Computed values

Q: What does r2SCAN+rVV10 give for Ru on W's site beside an adatom of H in free-standing monolayer 2H-WSe2 (remark: the same atoms are lower as another defect; not checked against measurements)?
A: The formation energy when neutral (from hcp Ru, H2 gas and bcc W) is 2.63 eV.